Calculated properties

| formula | case | theory | remark | log10 of the attempt frequency for reaction from the adsorbed state in s⁻¹ at 400 °C | decadic logarithm of the rate coefficient in s⁻¹ for reaction out of the adsorbed state at 400 °C |
|---|---|---|---|---|---|
| pristine Mo(110) | reaction MoCl5 → MoCl4* + Cl* at a full inhibitor layer of 1-octanethiol (bound by OctSH → C8H17S* + ½ H2; 5.9 per nm²), in-plane cell area 1.54 nm², pressure of the gas 10 Pa | transition-state theory on r2SCAN+rVV10 | not checked against measurements; from a constrained structure, not a true saddle; the adsorbed precursor is ionized, so this holds only at about one per cell; the top may be a constrained point on the way into the layer; with estimated vibrations | 12.2 | -10.5 |